DFT results

Compound  Symmetry  System  Functional  Result
AlTaO4  I41md  temperature: 300  Boltzmann equation in PET-MAD, on a structure that the potential relaxed and DFT didn't  κC/(κP + κC) at 300 K (phonon BTE, ML potential) 5 %; four-phonon scattering rate normalized to the total rate for heat-carrying phonons at 300 K (BTE with MLP force constants) 5 %; phonon mean free path at which the normalized cumulative κL reaches 0.5 (BTE with an MLFF, T = 300 K) 26.1 nm
CuZn2RhO4  P-3m1  temperature: 300  Boltzmann equation in PET-MAD, on a structure that the potential relaxed and DFT didn't  κC/(κP + κC) at 300 K (phonon BTE, ML potential) 1 %; four-phonon scattering rate normalized to the total rate for heat-carrying phonons at 300 K (BTE with MLP force constants) 9 %; phonon mean free path at which the normalized cumulative κL reaches 0.5 (BTE with an MLFF, T = 300 K) 66.0 nm
strontium hydride  Fm-3m  temperature: 300  Boltzmann equation in PET-MAD, on a structure that the potential relaxed and DFT didn't  κC/(κP + κC) at 300 K (phonon BTE, ML potential) 1 %; four-phonon scattering rate normalized to the total rate for heat-carrying phonons at 300 K (BTE with MLP force constants) 10 %; phonon mean free path at which the normalized cumulative κL reaches 0.5 (BTE with an MLFF, T = 300 K) 104.0 nm; lattice contribution to the a-axis thermal conductivity at 300 K (MLFF + BTE) 32.78 W/m-K; MLIP-BTE κl ∥ b at 300 K 32.78 W/m-K; lattice contribution to the c-axis thermal conductivity at 300 K from Boltzmann transport theory with a machine learning potential (MLP) 32.78 W/m-K
1T-hafnium diselenide  -  temperature: 300  Boltzmann equation in PET-MAD, on a structure that the potential relaxed and DFT didn't  κC/(κP + κC) at 300 K (phonon BTE, ML potential) 1 %; four-phonon scattering rate normalized to the total rate for heat-carrying phonons at 300 K (BTE with MLP force constants) 12 %; phonon mean free path at which the normalized cumulative κL reaches 0.5 (BTE with an MLFF, T = 300 K) 57.3 nm
Hf2N2Te  P-3m1  temperature: 300  Boltzmann equation in PET-MAD, on a structure that the potential relaxed and DFT didn't  κC/(κP + κC) at 300 K (phonon BTE, ML potential) 1 %; four-phonon scattering rate normalized to the total rate for heat-carrying phonons at 300 K (BTE with MLP force constants) 13 %; phonon mean free path at which the normalized cumulative κL reaches 0.5 (BTE with an MLFF, T = 300 K) 21.4 nm
lithium bismuthate  R3c  temperature: 300  Boltzmann equation in PET-MAD, on a structure that the potential relaxed and DFT didn't  κC/(κP + κC) at 300 K (phonon BTE, ML potential) 3 %; four-phonon scattering rate normalized to the total rate for heat-carrying phonons at 300 K (BTE with MLP force constants) 8 %; phonon mean free path at which the normalized cumulative κL reaches 0.5 (BTE with an MLFF, T = 300 K) 36.0 nm
Na2PtS2  Cmc2_1  temperature: 300  Boltzmann equation in PET-MAD, on a structure that the potential relaxed and DFT didn't  κC/(κP + κC) at 300 K (phonon BTE, ML potential) 6 %; four-phonon scattering rate normalized to the total rate for heat-carrying phonons at 300 K (BTE with MLP force constants) 17 %; phonon mean free path at which the normalized cumulative κL reaches 0.5 (BTE with an MLFF, T = 300 K) 13.5 nm
LuCo3O6  Cmcm  temperature: 300  Boltzmann equation in PET-MAD, on a structure that the potential relaxed and DFT didn't  κC/(κP + κC) at 300 K (phonon BTE, ML potential) 1 %; four-phonon scattering rate normalized to the total rate for heat-carrying phonons at 300 K (BTE with MLP force constants) 3 %; phonon mean free path at which the normalized cumulative κL reaches 0.5 (BTE with an MLFF, T = 300 K) 36.5 nm
Rb2KSbO3  P213  temperature: 300  Boltzmann equation in PET-MAD, on a structure that the potential relaxed and DFT didn't  κC/(κP + κC) at 300 K (phonon BTE, ML potential) 38 %; four-phonon scattering rate normalized to the total rate for heat-carrying phonons at 300 K (BTE with MLP force constants) 21 %; phonon mean free path at which the normalized cumulative κL reaches 0.5 (BTE with an MLFF, T = 300 K) 8.3 nm
Au2InGaS4  P2/m  temperature: 300  Boltzmann equation in PET-MAD, on a structure that the potential relaxed and DFT didn't  κC/(κP + κC) at 300 K (phonon BTE, ML potential) 4 %; four-phonon scattering rate normalized to the total rate for heat-carrying phonons at 300 K (BTE with MLP force constants) 12 %; phonon mean free path at which the normalized cumulative κL reaches 0.5 (BTE with an MLFF, T = 300 K) 36.9 nm
AuScS2  R-3m  temperature: 300  Boltzmann equation in PET-MAD, on a structure that the potential relaxed and DFT didn't  κC/(κP + κC) at 300 K (phonon BTE, ML potential) 1 %; four-phonon scattering rate normalized to the total rate for heat-carrying phonons at 300 K (BTE with MLP force constants) 11 %; phonon mean free path at which the normalized cumulative κL reaches 0.5 (BTE with an MLFF, T = 300 K) 39.3 nm
Be3WN4  I-42m  temperature: 300  Boltzmann equation in PET-MAD, on a structure that the potential relaxed and DFT didn't  κC/(κP + κC) at 300 K (phonon BTE, ML potential) 0.0 %; four-phonon scattering rate normalized to the total rate for heat-carrying phonons at 300 K (BTE with MLP force constants) 3 %; phonon mean free path at which the normalized cumulative κL reaches 0.5 (BTE with an MLFF, T = 300 K) 160.1 nm